Calculated properties

trifluoroacetylacetone (enol) adsorbed on bare Ru(0001), molecular adsorption, coverage 0.99 nm⁻² | r²SCAN+rVV10 | adsorption-induced deformation energy of the surface 0.24 eV | deformation energy of the adsorbate 2.52 eV | interaction energy (E_int) of the distorted fragments, adsorbate and surface -5.24 eV | dispersion component of the adsorption energy from the nonlocal correlation functional -0.84 eV
GaAs (001) (clean, c(4x4) beta reconstruction), reaction GaCl(g) → GaCl* (adsorption of a growth species), lateral cell area of 1.28 nm² | RPBE//r²SCAN+rVV10 (remark: not checked against measurements; includes a rearrangement of the surface) | E_ads (negative for exothermic adsorption) -0.23 eV
gas-phase dissociative ionization e⁻ + B(OiPr)2 → B(OiPr) + OiPr⁺ (rearranged) + 2 e⁻ | ωB97M-V//ωB97X-D3(BJ) (remark: not checked against measurements) | thermochemical threshold at 0 K 9.09 eV
the gas-phase dissociation RhCp(PMe3)⁺ → RhCp⁺ + PMe3 | ωB97M-V//ωB97X-D3(BJ) (remark: not checked against measurements) | D(0 K) 2.72 eV
reaction Ti(CH3CH(CH3)O)4(NH)* → Ti(CH3CH(CH3)OH)(CH3CH(CH3)O)3N* on N/Ti-terminated TiN(100) | rev-vdW-DF2 (remark: this method puts whole depositions too far uphill) | reaction energy for separately adsorbed reactants and products 1.15 eV
CaAl2Si2 in P-3m1, r2SCAN-relaxed structure | PBEsol + Boltzmann transport with a constant mean free path (remark: not checked against measurements) | transverse ordinary magnetoresistance Δρ/ρ0 (three-axis mean, B × mean free path = 100 T·nm) 2.6 % | transverse ordinary magnetoresistance Δρ/ρ0 (three-axis mean, B × mean free path = 1000 T·nm) 85 % | longitudinal orbital MR (three-axis average, field × mean free path = 100 T nm) 0.79 % | longitudinal orbital MR (three-axis average, field × mean free path = 1000 T nm) 13 %
gaseous In(NHtBu), name: (tert-butylamido)indium | ωB97M-V//ωB97X-D3(BJ) (remark: not checked against measurements) | adiabatic IE 7.16 eV
H-terminated Si(100)-(2×1) (one H per dimer atom), surface Si atom (bonded to 2 Si, and to 2 F of the adsorbate; 1.1 Å above the adsorbate-free surface's top heavy atom) beside reacted SF4 (split into F2S (on Si) and 2 × F (on Si)), adsorbed at a surface density of 0.85 × 10¹⁴ per cm² | HSE06 ΔSCF on r²SCAN+rVV10 geometries (remark: its lab check passed, but had no case like this; other products may be lower) | EB(Si 2p3/2) (adsorbate-free surface E_vac = 0, calibrated to one experimental line) 106.23 eV | XPS chemical shift of Si 2p3/2 from the substrate component 2.31 eV